Cd4Zn6Te3SSe6 (space group Pm) by GGA-PBEsol -> avg. distance from S to its 4 NNs 2.435 angstrom, avg. distance from Te to its 4 NNs 2.700 angstrom
ordered Cd₀.₄Zn₀.₆Se₀.₂S₀.₂Te₀.₆ (space group Cm) by r²SCAN -> avg. distance from S to its 4 NNs 2.517 angstrom, avg. distance from Se to its 4 NNs 2.609 angstrom
Cu₃Ga₃S₂O₄ (space group P1̄) by GGA-PBEsol -> avg. distance from S to its 4 NNs 2.302 angstrom
ordered Sc₄Te₂.₅S₁.₅Se (space group P1) by r²SCAN -> avg. distance from S to its 4 NNs 2.654 angstrom